Computed values

AlN (0001) bearing three F atoms for each four Al atoms of the top layer, recoil ejection of F from the surface, kick along the outward normal to the F atom, which has 2 F-Al bonds to the surface and lies 0.49 Å below the highest atom, 1.00 nm² cell at 0 K | r2SCAN (remark: on a coarse k-mesh that may miss the band edges) | calculated slab Eg before the momentum kick 3.96 eV
hydroxylated monoclinic HfO2(001), with 7.6 bridging OH per nm², then modified (added HF: 5.7 per nm²), recoil ejection of HfF from the surface, kick along the outward normal to the group HfF as a whole, which has 5 Hf-O and 1 Hf-F bonds to the surface and whose Hf lies 1.93 Å below the highest atom, 1.06 nm² cell at 0 K | r2SCAN (remark: on a coarse k-mesh that may miss the band edges) | calculated slab Eg before the momentum kick 4.77 eV